DFT results

Calculations on the complex formed by oxygen-site carbon and hafnium-site lanthanum in m-HfO$_2$ (+3 charge state, on the oxygen site with 3 hafnium neighbors between 2.04 and 2.14 Å) with DFT-r2SCAN (remark: such values missed their lab check) yield an initial-state O 1s binding-energy shift from the perfect crystal (one atom 2.0 Å from the defect's centre) of 3.61 eV, an initial-state O 1s binding-energy shift from the perfect crystal (one atom 2.5 Å from the defect's centre, the lower in value of 2 sorts there) of 0.51 eV, an initial-state O 1s binding-energy shift from the perfect crystal (one atom 2.5 Å from the defect's centre, the higher in value of 2 sorts there) of 0.65 eV, an initial-state O 1s binding-energy shift from the perfect crystal (one atom 2.6 Å from the defect's centre) of 0.98 eV, an initial-state O 1s binding-energy shift from the perfect crystal (one atom 2.7 Å from the defect's centre) of 0.96 eV and an initial-state O 1s binding-energy shift from the perfect crystal (one atom 2.9 Å from the defect's centre, the 3rd highest in value of 3 sorts there) of 0.32 eV.